When orthorhombic manganese sulfide (MnS2) [Pnnm] is calculated with r2SCAN+rVV10, the ΔHf is -0.71 eV atom⁻¹. Measurements on MnS2 (Pa-3) find a formation enthalpy of -223.9 kJ/mol (298 K).
When TaNbCN [R3m] (no spin) is calculated with DFT (r2SCAN), the ΔHf is -0.82 eV atom⁻¹.
When trigonal barium calcium nitride (BaCa2N2) [P-3m1] is calculated with DFT (r2SCAN), the ΔHf is -0.77 eV atom⁻¹.
We ran DFT (r2SCAN) on tetragonal strontium cobalt iron oxide (Sr5Co2Fe2O11) [I4/mmm] and found that its ΔHf is -2.31 eV atom⁻¹.
When CsRh2P2 [I4/mmm] is calculated with DFT (r2SCAN), the ΔHf is -0.87 eV atom⁻¹.
When orthorhombic nickel tin silicide (Ni5SnSi4) [Cmc21] is calculated with DFT (PBEsol), the ΔHf is -0.51 eV atom⁻¹.
We ran DFT (r2SCAN) on rhombohedral cadmium manganese chromium oxide (Cd2Mn3CrO8) [R-3] and found that its ΔHf is -1.92 eV atom⁻¹.
We ran DFT (PBE) on monoclinic K-Li-In-Sn compound K4LiInSn3 [Cc] and found that its ΔHf is -0.28 eV atom⁻¹.